Calculated properties

Y2NiIn (P4/mmm, tetragonal)
functional: r2SCAN meta-GGA
resistivity from phonons at 300 K (in the basal plane): 27.82 μΩ cm
electron-phonon coupling constant λ: 0.482
electrons' mean free path at 300 K: 4.890 nm

Li2CdGeSe2Te2 (Fmm2), +1% biaxial strain in the (010) plane
functional: DFT (PBEsol)
lowest optical phonon at the zone centre (negative if imaginary): 38.45 cm⁻¹

In2PTe (P4/mmm, tetragonal)
functional: DFT-LDA
volume: 24.3 Å³/atom

ZrAuZn (Amm2, orthorhombic)
functional: r2SCAN+SOC
density of states within about 0.4 eV of the Fermi level: 0.567 states/eV per atom

NiSe6Br2 (P-1, triclinic)
functional: rVV10
bulk modulus: 23 GPa

Sr2RuAgSi2 (P-4m2, tetragonal)
functional: DFT (PBEsol)
resistivity times mean free path, ρλ (in the basal plane): 21.00 10⁻¹⁶ Ω m²
resistivity times mean free path, ρλ (along c): 25.86 10⁻¹⁶ Ω m²
Poisson's ratio (Hill average): 0.156
longitudinal speed of sound in a polycrystal: 3.432 km/s
transverse speed of sound in a polycrystal: 2.192 km/s
elastic Debye temperature: 250.5 K

TaVGe2Si2 (C2/m)
functional: MACE-MPA-0 (machine-learned potential)
shear modulus (Hill average): 103.3 GPa
Young's modulus (Hill average): 254.7 GPa
Poisson's ratio (Hill average): 0.233
longitudinal speed of sound in a polycrystal: 6.031 km/s
transverse speed of sound in a polycrystal: 3.557 km/s
elastic Debye temperature: 479.1 K

CaMgVI6 (P312, trigonal)
functional: r2SCAN+D3(BJ)
lowest optical phonon at the zone centre (negative if imaginary): 46.81 cm⁻¹

KSrI3 (Cmcm)
functional: DFT (PBEsol)
mean electronic relative permittivity: 3.515
long-wavelength refractive index (mean over directions): 1.875

Mg2HgPb (Fm-3m, cubic)
functional: r2SCAN meta-GGA
volume: 23.0 Å³/atom

CaCdPH (P6_3mc, hexagonal)
functional: DFT (PBEsol)
calculated band gap: 1.01 eV

CdPbSTe (Pmm2, orthorhombic)
functional: MS0
volume: 29.8 Å³/atom

Yb6NbO12 (R-3, rhombohedral)
functional: MACE-MPA-0 (machine-learned potential)
lowest optical phonon at the zone centre (negative if imaginary): 69.05 cm⁻¹

lanthanum scandium oxide (P2_1/m, monoclinic)
functional: PET-OMat-S (machine-learned potential)
lowest optical phonon at the zone centre (negative if imaginary): 101.8 cm⁻¹
mean lattice thermal conductivity at 300 K: 3.742 W/(m K)
mean lattice thermal conductivity at 300 K with a single isotope of each element: 3.744 W/(m K)

Cr6O (P-31m, trigonal)
functional: r2SCAN-L
volume: 10.8 Å³/atom

MoCo (P4/mmm, tetragonal), -1% (001) biaxial strain
functional: DFT (PBEsol)
remark: without LO-TO splitting
highest zone-center phonon frequency: 243 cm-1

La2RhGa (Amm2, orthorhombic)
functional: HSE06 hybrid DFT
remark: doubtful: it includes the strain energy of another functional's geometry
formation energy: -0.76 eV/atom

molybdenum diboride (P6_3/mmc, hexagonal), lattice fixed to that of CrB2
functional: HSE06 hybrid DFT
calculated band gap: 0.00 eV
measured: unstrained MoB2 (hexagonal, P6/mmm): band gap 0 eV (metallic, no gap)

VRuNiAu (Pmmm, orthorhombic)
functional: WC
net magnetic moment: 0.07 μB/atom

In2S3 (R-3c), -3% biaxial strain in the (11-20) plane
functional: r2SCANh
calculated band gap: 1.80 eV
measured: unstrained In2S3 (β, I41/amd): band gap 2.1 eV (indirect)

ZnGePAs (R3m, rhombohedral), under 1 GPa pressure
functional: r2SCAN meta-GGA
lattice constant a: 3.910 Å
lattice constant c: 19.12 Å
density: 4.799 g/cm³
mean distance to the nearest neighbour: 2.333 Å
shortest distance from As to its first shell of neighbours: 2.494 Å
longest distance from As to its first shell of neighbours: 2.552 Å

CsRbK2I4 (P2/m)
functional: BEEF-vdW
bulk modulus: 10 GPa

CaCdH2O2F2 (Pm, monoclinic)
functional: DFT (PBEsol)
bulk modulus: 76 GPa

HfZrGe2 (R-3m)
functional: DFT (PBEsol)
bulk modulus: 122 GPa

CaCrOSe (Pmn2_1, orthorhombic), lattice fixed to that of CaCrOS
functional: SevenNet-l3i5 (machine-learned potential)
remark: doubtful: it relaxed to a cell whose proportions differ from the given one's by over 8%
highest zone-centre vibration of the computed cell: 420.7 cm⁻¹

trirutile-type MgBi2O6, -0.5% (001) biaxial strain
functional: DFT (PBEsol)
calculated band gap: 0.00 eV
measured: unstrained MgBi2O6 (P42/mnm): optical gap 1.61 eV (diffuse reflectance)

WAlO4 (C2/m, monoclinic)
functional: DD-r2SCANH
calculated band gap: 2.86 eV

hexagonal Pd2Ge, +2% (0001) biaxial strain
functional: SOGGA11
volume: 15.7 Å³/atom

BaCa3Ge8 (R32, rhombohedral), -3% axial strain in the [0001] direction
functional: PET-MAD-S 1.6 (machine-learned potential)
energy relative to the unstrained cell: 4.662 meV/atom
uniaxial stress, positive in tension: -2.063 GPa

Y3AlSe2 (C2/m, monoclinic)
functional: DFT (PBEsol)
density of states within about 0.4 eV of the Fermi level: 0.288 states/eV per atom
highest zone-centre vibration of the computed cell: 301.5 cm⁻¹

Ta2V3 (Fmmm), at 8 GPa
functional: DFT (PBEsol)
volume: 14.4 Å³/atom

MnNi3Ga2 (P-3m1, trigonal), +1.5% (0001) biaxial strain
functional: r2SCAN meta-GGA
strain normal to the (0001) plane: -0.818 %